First-principles data

HfNb₂S₉ in P2₁/m
functional: vdW-DF-cx
formation energy per atom: -1.0 eV per atom

CdRb₂Se₄Zn₂ in Ibam
functional: DFT-r2SCAN
formation energy per atom: -1.1 eV per atom

OTi₃ in R3̄c
functional: DFT-r2SCAN
formation energy per atom: -1.5 eV per atom

O₄S₃Y₄ in Amm2
functional: DFT-r2SCAN
formation energy per atom: -3.2 eV per atom

B₂C₂Li in Pnnm
functional: DFT-r2SCAN
formation energy per atom: -0.1 eV per atom

LaRhSi in P2₁3
functional: DFT-r2SCAN
formation energy per atom: -1.1 eV per atom

Ge₄Pt in Ccce
functional: DFT-r2SCAN
formation energy per atom: 0.0 eV per atom

NbV₂ in Fd3̄m
functional: revTPSS
formation energy per atom: 0.0 eV per atom